Computed values

Formula & Space group & System & Theory & Remark & Result \\
\hline
KLaTi2O6 & P4/mmm & - & TPSS & doubtful & direction-averaged hole mass mh (harmonic mean) 1.367 m₀ \\
Ba3HfO9Sn2 & P-3m1, no. 164 & - & GGA-PBEsol & doubtful & direction-averaged hole mass mh (harmonic mean) 1.040 m₀ \\
I4PbSn & P2/m, no. 10 & - & rev-vdW-DF2 & doubtful & direction-averaged hole mass mh (harmonic mean) 0.803 m₀ \\
Cl2F3Na5 & R-3m, no. 166 & external pressure of 3 GPa & LDA & - & direction-averaged hole mass mh (harmonic mean) 1.103 m₀ \\
cubic SrF2 & Fm-3m & - & LDA & doubtful & direction-averaged hole mass mh (harmonic mean) 2.011 m₀ \\
I6Mg2Pb & R3m, no. 160 & - & PBE+D3(BJ) & - & direction-averaged hole mass mh (harmonic mean) 1.250 m₀ \\
Ba3O9Ti2Zr & Pmm2, no. 25 & external pressure of 6 GPa & GGA-PBEsol & doubtful & direction-averaged hole mass mh (harmonic mean) 1.230 m₀ \\
ZrSnSSe3 & P3m1 & +2.4% biaxial strain in the (0001) plane, other dimensions held & GGA-PBEsol & - & direction-averaged hole mass mh (harmonic mean) 0.662 m₀ \\
Al2PAs & R3m & +3% uniaxial strain along [0001] & GGA-PBE & - & direction-averaged hole mass mh (harmonic mean) 0.271 m₀; energy relative to the unstrained structure 7.856 meV/atom; longitudinal stress in uniaxial tension (+) or compression (−) 3.881 GPa \\
Na2O3Zn2 & P4_32_12, no. 96 & (100) biaxial strain, ε∥ = +2%, ε⊥ = 0 & GGA-PBEsol & - & direction-averaged hole mass mh (harmonic mean) 0.861 m₀; energy relative to the unstrained structure 4.958 meV/atom; mean in-plane normal stress in the tension-positive convention 3.230 GPa \\
CaTaVO6 & F-43m & - & GGA-PBEsol & doubtful & direction-averaged hole mass mh (harmonic mean) 1.379 m₀ \\
K2HF & P4/mmm & +2% biaxial strain in the (110) plane & GGA-PBEsol & - & direction-averaged hole mass mh (harmonic mean) 1.223 m₀; energy relative to the unstrained structure 2.463 meV/atom; mean in-plane normal stress in the tension-positive convention 0.941 GPa \\